{"compound": "interstitial O near the interface of amorphous HfO2 on amorphous InGaZnO4", "system": "1.8 Å into the amorphous HfO2 from interface 1, bonded to 3 Hf at charge +2, bonded to 1 Ga + 2 Hf + 1 In at charge -2", "method": "r2SCAN", "remark": "one site in one model; the defect moves or rebonds away from this site; its depth differs with its charge; the same calculation in HSE06 missed its lab check", "effective correlation energy U (charge -1) [eV]": -1.54}
{"compound": "vapor-phase Sb(NH₂)₂ splitting into neutral Sb(NH₂) and NH₂ fragments", "method": "B2GP-PLYP-D3(BJ)//ωB97X-D3(BJ)", "remark": "not checked against measurements; a ground state's spin is unsure", "bond dissociation energy at 0 K [eV]": 2.57}
{"compound": "4H-SiC", "space_group": "P63mc", "system": "Cl on C's site next to interstitial H, 4H polytype, charge -1, spin 1/2, on the hexagonal site of C, about C1 symmetry, nucleus: Si with 4 C at 1.89 to 1.91 Å and 1 Si at 2.64 Å, 2.64 Å from the atom with the most spin", "method": "HSE06", "net spin on the atom (in its Voronoi cell) [electrons]": 0.061, "net p spin on the atom (in its PAW sphere) [electrons]": 0.002, "net d spin on the atom (in its PAW sphere) [electrons]": 0.016}
{"compound": "amorphous Al2O3 with 7.2 OH per nm²", "system": "reaction O-H* + Hf(NO3)4 → O-Hf(NO3)3* + HNO3, 1.11 nm² cell, gas at 10 Pa", "method": "transition-state theory on optB88-vdW//r2SCAN+rVV10", "remark": "r2SCAN+rVV10 missed its lab check on sticking probabilities; one patch of a glass that a learned potential made; other bonds change too; the slab has a lower form", "log10 of the reverse rate constant in s⁻¹ (250 °C)": 10.5, "log10 of the reaction probability per collision (250 °C)": 0.0}
{"compound": "gaseous Sb(SiMe3)3", "system": "name: tris(trimethylsilyl)antimony", "method": "r2SCAN-D4//ωB97X-D3(BJ)", "remark": "not checked against measurements; the ion is at best metastable", "adiabatic electron affinity [eV]": -0.26, "anion vertical detachment energy [eV]": 1.04}
{"compound": "the gas-phase reaction ZnMeEt → ZnEt + Me", "method": "a collision-limit estimate on r2SCAN-D4//PBE0-D3(BJ)", "remark": "not checked against measurements", "log10 of an upper bound on the high-pressure rate constant in s⁻¹ (200 °C)": -13.2, "log10 of an upper bound on the high-pressure rate constant in s⁻¹ (300 °C)": -7.7, "log10 of an upper bound on the high-pressure rate constant in s⁻¹ (400 °C)": -3.9}
{"compound": "Cl substituting for Al at the Σ5 (210)[001] symmetric tilt grain boundary in L1_2-Al₃Sc", "system": "areal solute density 1/1.12 nm⁻²", "method": "RPBE", "remark": "not checked against measurements", "Rice-Wang change in the work of separation per solute atom (negative if embrittling) (solute left where the cleavage finds it) [eV]": -1.93}
{"compound": "Co(Me-amd) adsorbed on Si-terminated CoSi2(111)", "system": "Me-amd: N,N'-dimethylacetamidinate", "method": "rev-vdW-DF2", "remark": "this method missed its lab check", "formation energy (against Co(s), CH4(g), NH3(g) and H2(g)) [eV]": 2.47}
{"compound": "unsupported slab model of β-Ga₂O₃(010) built from 10 cation layers of the C2/m crystal", "system": "Miller indices referred to a 12.2 × 3.0 × 5.8 Å cell, under -2% biaxial strain, clean surfaces", "method": "r2SCAN on r2SCAN+rVV10 geometries", "remark": "not checked against measurements", "surface energy (mean of both faces, relative to the equally strained crystal) [J/m2]": 1.73, "energy relative to the bulk β (C2/m) phase without strain [meV per cation]": 389.2, "energy of the equally strained crystal that it was cut from relative to the bulk β (C2/m) phase without strain [meV per cation]": 31.2, "magnitude of the difference between its faces' vacuum levels [eV]": 0.00}
{"compound": "layered hexagonal (held flat) AlN with Mg on 33.3% of the cation sites and V on 16.7% of the cation sites", "system": "stress-free, one quasi-random Al24Mg16V8N48 cell", "method": "r2SCAN+rVV10", "effective coordination number of N": 4.5, "mean bond length of N [Å]": 1.974}
{"compound": "pseudomorphic Pb film on the bare TaC(100) surface", "system": "2 ML", "method": "r2SCAN+rVV10", "work function [eV]": 3.70, "shortest distance from the first layer to substrate Ta [Å]": 3.15, "Bader charge per atom of the first layer [e]": -0.08, "magnitude of the top layer's Hirshfeld spin moment per atom [μB]": 0.00}
{"compound": "the reaction CH2C(CH)O* → CH2C(C)O* + H* on Ru(0001)", "method": "RPBE//rev-vdW-DF2", "remark": "not checked against measurements", "reaction energy (each species adsorbed separately) [eV]": -0.22}
{"compound": "O vacancy with added H near the amorphous HfO₂/amorphous In₃GaZn₂O₈ interface", "system": "0.8 angstroms inside the HfO₂ (amorphous) from interface 1", "method": "HSE06", "remark": "one site in one model; the passivant doesn't stay bonded at the defect; the defect moves or rebonds away from this site", "net spin moment (charge state +3) [μB]": 0.00, "length of the H atom's shortest bond, to O (charge state +3) [Å]": 0.979, "intrinsic atomic orbital (IAO) charge of the H atom (charge state +3) [e]": 0.40}
{"compound": "gaseous SiF2(NiPr2)", "system": "name: (diisopropylamido)difluorosilicon", "method": "binary-encounter-Bethe (BEB) theory on Hartree-Fock orbitals with an ωB97M-V threshold", "remark": "not checked against measurements", "total electron-impact ionization cross section at 8 eV [Å²]": 0.0200, "total electron-impact ionization cross section at 10 eV [Å²]": 0.239, "total electron-impact ionization cross section at 12 eV [Å²]": 0.588, "total electron-impact ionization cross section at 15 eV [Å²]": 1.71, "total electron-impact ionization cross section at 20 eV [Å²]": 5.68, "total electron-impact ionization cross section at 30 eV [Å²]": 12.7}
{"compound": "reaction TiCpCl3(g) + 3/2 [AlCl3]2(g) + 9/2 H2(g) → TiAl(s) + AlCp(g) + AlCl3(g) + 9 HCl(g)", "method": "r2SCAN+rVV10//rev-vdW-DF2", "remark": "this method missed its lab check, putting depositions too far uphill", "electronic reaction energy [eV]": 13.66, "reaction free energy with each gas at 1 bar (200 °C) [eV]": 10.65, "reaction free energy with each gas at 1 bar (300 °C) [eV]": 10.04, "reaction free energy with each gas at 1 bar (400 °C) [eV]": 9.46}
{"compound": "gas-phase abstraction Ir(MeCp)(cod) + CH3 → Ir(cyclo[C(CH2)CHCHCHCH])(cod) + CH4", "system": "cod: 1,5-cyclooctadiene", "method": "ωB97X-D3(BJ)", "reaction entropy at 298 K and 1 bar [J/(mol K)]": -8.9, "zero-point contribution to the reaction enthalpy [kJ/mol]": 3.6}
{"compound": "the reaction COH* → OH* + C* on Pt(111)", "method": "rev-vdW-DF2", "C-O distance in the transition state (breaking bond) [Å]": 2.21, "magnitude of the transition state's imaginary frequency (rigid slab) [cm-1]": 163, "net Bader charge on the adsorbate in the transition state [e]": -0.48, "zero-point correction to the forward barrier [eV]": -0.05}
{"compound": "α-cristobalite SiO2(101) with 4.9 Si-H per nm²", "system": "surface Si atom (bonded to 4 O; 1.5 Å below the surface's top heavy atom; one of 4 alike)", "method": "HSE06 ΔSCF on r2SCAN+rVV10 geometries", "remark": "its lab check passed, but had no case like this", "core-level Si 2p3/2 binding energy (from the vacuum level, calibrated to one measured line) [eV]": 108.34}
{"compound": "NiAs-type PtBi", "space_group": "P6₃/mmc", "method": "TASK", "remark": "not checked against measurements", "product ρλ of resistivity and mean free path (constant mean free path, along a) [×10⁻¹⁶ Ω m²]": 8.98, "product ρλ of resistivity and mean free path (constant mean free path, along c) [×10⁻¹⁶ Ω m²]": 12.5, "product ρλ of resistivity and mean free path (constant mean free path, averaged over directions) [×10⁻¹⁶ Ω m²]": 9.91}
{"compound": "MoSi₂", "space_group": "I4/mmm", "system": "V on Mo's site at the stacking fault on (110), 1/4[1-11] translation across the fault plane", "method": "RPBE on r2SCAN geometries", "remark": "not checked against measurements", "segregation energy (on the site nearest the fault plane, negative if bound) [eV]": -0.111}
{"compound": "interstitial C inside the layer in free-standing monolayer 2H-MoS2", "method": "dielectric-dependent range-separated hybrid r2SCAN", "remark": "the same atoms are lower as another defect; such values missed their lab check", "transition level above valence band (0/-1) [eV]": 2.37, "transition level below conduction band (0/-1) [eV]": 0.38, "transition level relative to the vacuum level (0/-1) [eV]": -4.29}
{"compound": "β-Si3N4(0001) with 6.0 NH2 and 6.0 NH per nm²", "system": "reaction N-H* + N-SiH2(NHtBu)* → (N)2SiH2* + tBuNH2 (later ligand exchange; following N-H* + SiH2(NHtBu)2 → N-SiH2(NHtBu)* + tBuNH2; the grafted Si is bonded to one NH of the surface), 1.50 nm² cell", "method": "ωB97M-V//r2SCAN+rVV10 with a CCSD(T) cluster correction", "remark": "not checked against measurements", "reaction energy (to the separated products) [eV]": 0.61, "reaction energy (to the adsorbed products, before desorption) [eV]": 0.30, "desorption energy of the gaseous product [eV]": 0.31}
{"compound": "the reaction SiBrCl3* → SiCl3* + Br* on Si-terminated tetragonal WSi2(112)", "method": "RPBE//rev-vdW-DF2", "remark": "the reactant is unbound in this method, so this means little", "activation barrier from the adsorbed reactant [eV]": 0.63}
{"compound": "amorphous InGaZnO₄ quenched at 270 K/ps", "system": "O atom (bonded to 1 In, 1 Ga and 1 Zn; 2.79 Å from the defect) at interstitial H (charge -1; as H on metal; nearest metals Zn at 1.7 Å, In at 1.8 Å, Ga at 2.5 Å, Zn at 3.3 Å and Zn at 3.3 Å)", "method": "LAK on r2SCAN geometries", "remark": "such values missed their lab check; a learned potential made the glass; usually not the lowest form at this charge", "quadrupole coupling C_Q of ¹⁷O [MHz]": 3.54}
{"compound": "gas-phase reaction HfI4 + cyclo[OSiH2OSiH2OSiH2OSiH2] → Hf(OSiH2OSiH2OSiH2OSiH2I)I3", "system": "second reactant: a molecular model of a siloxane ring of four Si; surface modeled: silica", "method": "ωB97M-V//ωB97X-D3(BJ)", "remark": "another of the model's groups binds in the highest saddle, which may lie too low", "Eckart tunneling factor at the highest transition state (100 °C)": 1, "Eckart tunneling factor at the highest transition state (200 °C)": 1, "Eckart tunneling factor at the highest transition state (300 °C)": 1, "Eckart tunneling factor at the highest transition state (400 °C)": 1}
{"compound": "dissociation of adsorbed Al(N(CH₃)₂)Cl₂ into adsorbed AlCl₂ and adsorbed N(CH₃)₂ on Al/Rh-terminated RhAl(110)", "method": "rev-vdW-DF2", "remark": "this method puts whole depositions too far uphill", "reaction energy (each species adsorbed separately) [eV]": 0.43}
{"compound": "bare Ir(111)", "system": "surface Ir atom (bonded to H and 9 Ir, and to Si of the adsorbate; 0.2 Å above the adsorbate-free surface's top heavy atom; one of 5 alike) beside reacted trisilylamine (split into H3NSi3 (on Ir) and 6 × H (on Ir)), coverage 0.98 per nm²", "method": "r2SCAN on r2SCAN+rVV10 geometries", "remark": "other products may be lower", "Bader charge of Ir (ground state) [e]": -0.39, "Bader charge of Ir (with the core hole, counting its charge) [e]": -0.51, "range of the initial-state Ir 4f7/2 shifts over the like atoms (highest less lowest) [eV]": 0.16}
{"compound": "reaction (Cp)* → cyclo[CCHCHCHCH]* + H* on Si-terminated C54-TiSi2(111)", "method": "harmonic transition-state theory on RPBE//rev-vdW-DF2", "remark": "the surface itself rearranges", "log10 of the forward rate constant in s⁻¹ (200 °C)": 4.3, "log10 of the forward rate constant in s⁻¹ (300 °C)": 5.9, "log10 of the forward rate constant in s⁻¹ (400 °C)": 7.1, "log10 of the backward rate constant in s⁻¹ (300 °C, per site at unit coverages)": 9.7}
{"compound": "gas-phase release of a singly charged iodine cation from ZrOI₂⁺ to form ZrOI", "method": "ωB97M-V//ωB97X-D3(BJ)", "remark": "not checked against measurements; includes a large, rough spin-orbit shift", "dissociation energy at 0 K [eV]": 4.69}
{"compound": "gas-phase dissociation HfCl2(NEt2)⁻ → HfCl(NEt2) + Cl⁻", "method": "ωB97M-V//ωB97X-D3(BJ)", "remark": "not checked against measurements; the spin-orbit correction may lower a closed shell slightly too much", "dissociation energy at 0 K [eV]": 2.40}
{"compound": "amorphous phase of In-Ga-Zn-O with 2:1:2 cation stoichiometry", "system": "O atom (neighbours Ga at 1.86 Å (which has 4 O), Zn at 2.04 Å (4 O), In at 2.21 Å (5 O), In at 2.61 Å (4 O); 4.44 Å from the defect) at an O vacancy holding one H (charge 0; as H on metal; the missing O was bonded to 1 In, 1 Ga and 1 Zn; nearest metals Ga at 1.8 Å, Zn at 1.9 Å, In at 2.7 Å, Zn at 3.0 Å and Zn at 3.3 Å)", "method": "r2SCAN", "remark": "a learned potential made the glass; it may ionize in a larger cell; this form is never the stable one in HSE06", "net s spin on the atom (in its PAW sphere) [electrons]": 0.012, "net p spin on the atom (in its PAW sphere) [electrons]": 0.036}
{"compound": "wurtzite GaN with Ca on 8.33% of the cation sites and Sn on 8.33% of the cation sites", "system": "stress-free, one quasi-random Ga40Ca4Sn4N48 cell", "method": "r2SCAN", "remark": "not checked against measurements", "longitudinal sound speed along c at open circuit [km/s]": 7.43}